Si2ON2 (Cmc21), Sc on Si's site, in the growth that favours it most, with chemical potentials relative to the elements of -3.87 eV for Sc and -1.6 eV for Si / r²SCAN with HSE06 band edges (remark: not converged with the cell's size; an unsure finite-size correction; not checked against measurements) / charge-state -3 formation energy (E_F at the VB maximum): 18.18 eV
h-BN (P63/mmc), Ru on B's site, with the pure elements as reservoirs / HSE (remark: a hybrid suits this metal reservoir poorly; not checked against measurements) / charge-state -3 formation energy (E_F at the VB maximum): 21.38 eV
rutile SnO2 (P42/mnm), B on Sn's site, in the growth that favours it most, with chemical potentials relative to the elements of -4.7 eV for B and -3.41 eV for Sn / r²SCAN with HSE06 band edges + a polaron self-interaction correction (remark: not checked against measurements) / charge-state 0 formation energy (E_F at the VB maximum): 4.47 eV / formation energy with the Fermi level at midgap: 4.47 eV
zinc-blende cadmium(II) sulfide, Ag atom occupying a Cd lattice site (Ag_Cd), in the growth that favours it most, with chemical potentials relative to the elements of -0.17 eV for Ag and -1.58 eV for Cd / r²SCAN with HSE06 band edges + a polaron self-interaction correction (remark: not checked against measurements) / charge-state 0 formation energy (E_F at the VB maximum): 0.88 eV
alpha-germanium, Pt on a lattice site (Pt_Ge), in the growth that favours it most, with chemical potentials relative to the elements of -1.02 eV for Pt and 0 eV for Ge / r²SCAN with HSE06 band edges (remark: an unsure finite-size correction; not checked against measurements) / charge-state 0 formation energy (E_F at the VB maximum): 1.37 eV / charge-state -1 formation energy (E_F at the VB maximum): 1.85 eV / charge-state -2 formation energy (E_F at the VB maximum): 2.62 eV / formation energy with the Fermi level at midgap: 1.37 eV
zinc-blende GaSb (F-43m), Sn on Ga's site, in the growth that favours it most, with chemical potentials relative to the elements of -0.01 eV for Sn and -0.42 eV for Ga / r²SCAN+rVV10 with HSE06 band edges (remark: an unsure finite-size correction; not checked against measurements) / charge-state +1 formation energy (E_F at the VB maximum): -0.07 eV / charge-state -1 formation energy (E_F at the VB maximum): 2.17 eV / formation energy with the Fermi level at midgap: 0.37 eV
ferroelectric LN (R3c), W atom occupying a Li lattice site (W_Li), in the growth that favours it most, with chemical potentials relative to the elements of 0 eV for W and -2.22 eV for Li / r²SCAN with HSE06 band edges (remark: an unsure finite-size correction; not checked against measurements) / charge-state +5 formation energy (E_F at the VB maximum): -16.64 eV / formation energy with the Fermi level at midgap: -4.07 eV
Si₂CN₄ (silicon carbodiimide nitride) (Aea2), F atom occupying a N lattice site (F_N), on the 8b site with 1 C neighbours at a mean 1.21 Å, with chemical potentials relative to the elements of -3.57 eV for F and 0 eV for N / r²SCAN with HSE06 band edges (remark: the host itself is unstable; the chemical potentials are unsure; not converged with the cell's size; not checked against measurements) / charge-state +2 formation energy (E_F at the VB maximum): 2.60 eV / charge-state 0 formation energy (E_F at the VB maximum): 1.74 eV / formation energy with the Fermi level at midgap: 1.74 eV